Li₂Se₂BiPS₂ in #6
functional: PET-MAD-S 1.6 (machine-learned potential)
remark: without LO-TO splitting
top zone-centre optical mode: 551 cm⁻¹

PdSnF₆ in #166
functional: vdW-DF-C09
conduction-band effective mass: 0.50 m_0

silver gallium diselenide in #84
functional: rSCAN
heat of formation: -0.46 eV/atom
observed: AgGaSe2 (I-42d): formation enthalpy -0.6203 eV/atom (298 K, EMF)

hexagonal zinc monoselenide, uniaxial [112̄0] strain of +3%
functional: HSE06
calculated band gap: 2.26 eV
observed: unstrained ZnSe (wurtzite, P63mc): band gap 2.83 eV (300 K, direct)

carbon bisulfide in #136
functional: r2SCAN0
calculated band gap: 5.00 eV

La₄CoBiSb in #38, uniaxial [100] strain of -1.5%
functional: r2SCAN
distance from lanthanum to the furthest atom in its first coordination sphere: 2.973 Å
avg. transverse strain εT: 0.323 %

LaSH in #187
functional: PBEsol
bulk modulus: 87 GPa

CoCu₃Al₆ in #156
functional: WC
remark: doubtful: it includes the strain energy of another functional's geometry
heat of formation: -0.30 eV/atom

CuAs2O4 in P42/mbc, +1.5% biaxial strain in the (110) plane, other dimensions held
functional: rev-vdW-DF2
remark: doubtful
hole eff. mass (directional harmonic avg.): 2.967 m_0

Pt₃Ag₅ in #65
functional: PET-MAD-S 1.6 (machine-learned potential)
Debye temperature (elastic): 213.6 K

RbKZrCl₆ in #82
functional: PBEsol
calculated band gap: 3.65 eV

ZrMo₂Se₄Te₂ in #156
functional: r2SCAN+rVV10
calculated band gap: 0.00 eV

FeCo₂Zn in #225
functional: PBEsol
heat of formation: -0.04 eV/atom

Ti₃Co₃Ge₂Si in #189, uniaxial [112̄0] strain of -2%
functional: PBEsol
electronic density of states near the Fermi level (within about 0.2 eV): 0.781 states/eV per atom
largest atomic spin magnetic moment: 0.000 Bohr magnetons
strain energy Es: 3.677 meV per atom
uniaxial tensile stress (negative in compression): -4.708 GPa

Ba₃BiAs₄ in #71, uniaxial [001] strain of +2.25%
functional: SevenNet-l3i5 (machine-learned potential)
cell volume per atom: 34.4 Å3/atom

Hg₂Mn₂SeTe₃ in #156
functional: PBEsol
electronic density of states near the Fermi level (within about 0.2 eV): 0.214 states/eV per atom
DOS spin polarization near EF: -54.30 %
largest atomic spin magnetic moment: 4.255 Bohr magnetons

Mg₂AuAlTe₄ in #121
functional: GW (G0W0@r2SCAN)
calculated band gap: 2.35 eV

Ag₂IrCl₆ in #148
functional: r2SCAN+D3(BJ)-ATM
heat of formation: -0.69 eV/atom

C14H8Se2 in Pbca, at 1 GPa
functional: r2SCAN+D3(BJ)
conduction-band effective mass: 2.02 m_0

Pb₃SnS₄ in #15, uniaxial [001] strain of -1%
functional: PBEsol
strain energy Es: 0.506 meV per atom
uniaxial tensile stress (negative in compression): -0.591 GPa

Cd₃SnSe₂Te₂ in #99
functional: r2SCAN
heat of formation: -0.46 eV/atom

SnSi₅C₂ in #25, [010]–[100] shear strain: +5.4%
functional: GFN1-xTB (tight binding)
remark: doubtful: it relaxed to a cell whose proportions differ from the given one's by over 8%
electronic density of states near the Fermi level (within about 0.2 eV): 0.406 states/eV per atom
strain energy Es: 14.50 meV per atom
shear component of the stress tensor: 5.744 GPa

Rb₂LiSbF₆ in #225
functional: HSE06
cell volume per atom: 16.3 Å3/atom

V₅CuOs₄ in #123
functional: vdW-DF
electronic density of states near the Fermi level (within about 0.2 eV): 1.286 states/eV per atom